Calculated properties

ωB97M-V/SMD//B3LYP-D4 predicts that the fourth transition state in the aqueous cleavage of the Ga-O bond of Ga(OH)2(H2O)-OSi(OH)3 (a cluster model of a silicate of Ga) by HF2⁻ (3 further explicit waters, etchant at 1 mol/L, a path on which the metal first binds the new group; at this point: Ga-O breaks) has a Wiberg bond index (WBI) for the Ga-O bond to the departing group of 0.06, an intrinsic atomic orbital (IAO) charge on the Ga center of 1.43 e and a net atomic charge of the leaving O from IAO population analysis of -0.92 e.
ωB97M-V/SMD//B3LYP-D4 predicts that the first transition state in the aqueous cleavage of the Ga-O bond of Ga(OH)2(H2O)-OGa(OH)2(H2O) (a cluster model of Ga2O3) by HF2⁻ with NH4⁺ (3 further explicit waters, etchant at 1 mol/L, its parts already together, a path on which the metal first binds the new group; at this point: Ga-F forms) has a Wiberg bond index (WBI) for the Ga-O bond to the departing group of 0.50, an intrinsic atomic orbital (IAO) charge on the Ga center of 1.37 e, a net atomic charge of the leaving O from IAO population analysis of -0.82 e and a Wiberg bond index of the forming Ga–F bond of 0.17.
ωB97M-V/SMD//B3LYP-D4 predicts that the first intermediate in the aqueous cleavage of the Ga-O bond of [Ga(OH)3-OSi(OH)3]⁻ (a cluster model of a silicate of Ga) by HF (3 further explicit waters, etchant at 1 mol/L, a path on which the metal first binds the new group; at this point: with the bond whole and a new group other than water on the metal) has a Wiberg bond index (WBI) for the Ga-O bond to the departing group of 0.62, an intrinsic atomic orbital (IAO) charge on the Ga center of 1.40 e, a net atomic charge of the leaving O from IAO population analysis of -1.03 e and a Wiberg bond order of the new Ga–F bond of 0.56.
ωB97M-V/SMD//B3LYP-D4 predicts that the first transition state in the aqueous cleavage of the Ga-O bond of Ga(OH)2(H2O)-OGa(OH)2(H2O) (a cluster model of Ga2O3) by H3PO4 (3 further explicit waters, etchant at 1 mol/L, a path on which the metal first binds the new group; at this point: Ga-O forms) has a Wiberg bond index (WBI) for the Ga-O bond to the departing group of 0.50, an intrinsic atomic orbital (IAO) charge on the Ga center of 1.39 e, a net atomic charge of the leaving O from IAO population analysis of -0.82 e and a Wiberg bond index of the forming Ga–O bond of 0.11.
ωB97M-V/SMD//B3LYP-D4 predicts that the transition state in the aqueous cleavage of the Ga-O bond of Ga(OH)2(H2O)-OGa(OH)2(H2O) (a cluster model of Ga2O3) by water (helped by NH3) (3 further explicit waters, etchant at 1 mol/L, hydrolysis; at this point: Ga-O breaks) has a Wiberg bond index (WBI) for the Ga-O bond to the departing group of 0.15, an intrinsic atomic orbital (IAO) charge on the Ga center of 1.33 e and a net atomic charge of the leaving O from IAO population analysis of -0.87 e.
ωB97M-V/SMD//B3LYP-D4 predicts that the first TS on the Ga–O cleavage pathway for F⁻ attack on the Ga₂O₃ model cluster Ga(OH)F(H₂O)-OGa(OH)₂(H₂O) in aqueous solution (3 further explicit waters, etchant at 1 mol/L, a path on which the metal first binds the new group; at this point: Ga-F forms and H transfer) has a Wiberg bond index (WBI) for the Ga-O bond to the departing group of 0.46, an intrinsic atomic orbital (IAO) charge on the Ga center of 1.39 e, a net atomic charge of the leaving O from IAO population analysis of -0.82 e and a Wiberg bond index of the forming Ga–F bond of 0.09.
ωB97M-V/SMD//B3LYP-D4 gives TS1 for Ga–O bond cleavage in Ga(OH)F(H₂O)-OGa(OH)₂(H₂O) (Ga₂O₃ cluster model) by aqueous HF₂⁻ (3 further explicit waters, etchant at 1 mol/L, a path on which the metal first binds the new group; at this point: Ga-F forms) a Wiberg bond index (WBI) for the Ga-O bond to the departing group of 0.50, an intrinsic atomic orbital (IAO) charge on the Ga center of 1.42 e, a net atomic charge of the leaving O from IAO population analysis of -0.84 e and a Wiberg bond index of the forming Ga–F bond of 0.15.
ωB97M-V/SMD//B3LYP-D4 gives the first TS on the Ga–O cleavage pathway for Cl⁻ attack on the Ga₂O₃ model cluster Ga(OH)₂(H₂O)-OGa(OH)₂(H₂O) in aqueous solution (3 further explicit waters, etchant at 1 mol/L, a path on which the metal first binds the new group; at this point: Ga-Cl forms and H transfer) a Wiberg bond index (WBI) for the Ga-O bond to the departing group of 0.44, an intrinsic atomic orbital (IAO) charge on the Ga center of 1.25 e, a net atomic charge of the leaving O from IAO population analysis of -0.82 e and a Wiberg bond index of the forming Ga–Cl bond of 0.38.
ωB97M-V/SMD//B3LYP-D4 predicts that the second transition state in the aqueous cleavage of the Ga-O bond of GaF2(H2O)-OGa(OH)2(H2O) (a cluster model of Ga2O3) by HF2⁻ (3 further explicit waters, etchant at 1 mol/L, a path on which the metal first binds the new group; at this point: Ga-F forms) has a Wiberg bond index (WBI) for the Ga-O bond to the departing group of 0.46, an intrinsic atomic orbital (IAO) charge on the Ga center of 1.42 e, a net atomic charge of the leaving O from IAO population analysis of -0.82 e and a Wiberg bond index of the forming Ga–F bond of 0.04.
ωB97M-V/SMD//B3LYP-D4 predicts that the first transition state in the aqueous cleavage of the Ga-O bond of Ga(OH)2(H2O)-OGa(OH)2(H2O) (a cluster model of Ga2O3) by H2O2 (keeping its O-O bond) (3 further explicit waters, etchant at 1 mol/L, a path on which the metal first binds the new group; at this point: Ga-O forms) has a Wiberg bond index (WBI) for the Ga-O bond to the departing group of 0.50, an intrinsic atomic orbital (IAO) charge on the Ga center of 1.36 e, a net atomic charge of the leaving O from IAO population analysis of -0.83 e and a Wiberg bond index of the forming Ga–O bond of 0.10.
ωB97M-V/SMD//B3LYP-D4 predicts that the second intermediate in the aqueous cleavage of the Ga-O bond of Ga(OH)2(H2O)-OIn(OH)2(H2O) (a cluster model of an oxide of In, Ga, Zn or Sn, such as IGZO or ITO) by HF with H3O⁺ (3 further explicit waters, etchant at 1 mol/L, its parts already together, a path on which the metal first binds the new group; at this point: with the bond whole and a new group other than water on the metal) has a Wiberg bond index (WBI) for the Ga-O bond to the departing group of 0.23, an intrinsic atomic orbital (IAO) charge on the Ga center of 1.39 e, a net atomic charge of the leaving O from IAO population analysis of -0.69 e and a Wiberg bond order of the new Ga–F bond of 0.52.
ωB97M-V/SMD//B3LYP-D4 gives the intermediate in the aqueous cleavage of the Ga-O bond of Ga(OH)2(H2O)-OGa(OH)2(H2O) (a cluster model of Ga2O3) by H3PO4 (3 further explicit waters, etchant at 1 mol/L, a path on which the metal first binds the new group; at this point: with the bond whole and a new group other than water on the metal) a Wiberg bond index (WBI) for the Ga-O bond to the departing group of 0.42, an intrinsic atomic orbital (IAO) charge on the Ga center of 1.36 e and a net atomic charge of the leaving O from IAO population analysis of -0.81 e.
ωB97M-V/SMD//B3LYP-D4 gives the transition state in the aqueous cleavage of the Ga-O bond of Ga(OH)F(H2O)-OGa(OH)2(H2O) (a cluster model of Ga2O3) by OH⁻ (3 further explicit waters, etchant at 1 mol/L, hydrolysis; at this point: Ga-O breaks) a Wiberg bond index (WBI) for the Ga-O bond to the departing group of 0.12, an intrinsic atomic orbital (IAO) charge on the Ga center of 1.36 e and a net atomic charge of the leaving O from IAO population analysis of -0.89 e.